Simulation summary

Formula & Space group & Functional & Result & experimental value \\
\hline
CaTaRh & P4/nmm & r2SCAN & quadrupole coupling size (Ta) 1447 MHz; highest NQR line (Ta) 310 MHz; field gradient Vzz (Rh) -10.0 ×10²¹ V/m²; field gradient's asymmetry (Rh) 0.00 & - \\
Zr$_{3}$O$_{3}$N$_{2}$ & Cmcm & r2SCAN+SOC & valence spin splitting 0.00 meV; valence spin splitting coefficient α 0.00 eV Å; conduction spin splitting 0.00 meV; conduction spin splitting coefficient α 0.00 eV Å & - \\
Y$_{11}$Pd$_{4}$Al$_{9}$ & Cmmm & r2SCAN & formation energy -0.65 eV/atom & - \\
Na$_{2}$Fe(CO$_{3}$)(PO$_{4}$) & P2$_{1}$/m & r2SCAN+U & formation energy -2.12 eV/atom & - \\
Ca$_{4}$MnN$_{4}$ & Pnma & r2SCAN & mean Bader basin volume (Ca) 13.5 Å³; mean Bader basin volume (Mn) 14.5 Å³; mean Bader basin volume (N) 19.5 Å³ & - \\
CrZn$_{6}$ & Fm$\bar{3}$m & r2SCAN & states at the Fermi level 0.34 per eV per atom & - \\
LiTaO3 & P-1 & r2SCAN & shear modulus 37.0 GPa; Young's modulus 95.9 GPa; Poisson ratio 0.30; density 6.39 g/cm³; hydrostatic bulk modulus 67.5 GPa; universal anisotropy index 3.6 & LiTaO3 (R3c): Young's modulus 200 GPa (approximate value), density 7.5 g/cm³ (single crystal), bulk modulus 125.9 GPa (single crystal, 298 K, constant E, Reuss value from measured single-crystal elastic constants); LiTaO3 (trigonal, R3c): shear modulus 92.02 GPa (298 K, Hill average of measured adiabatic single-crystal elastic constants), Poisson's ratio 0.207 (298 K, Hill average of measured adiabatic single-crystal elastic constants) \\
Rb$_{3}$Na$_{2}$HgF$_{9}$ & P$\bar{3}$m1 & r2SCAN & calculated band gap 0.00 eV & - \\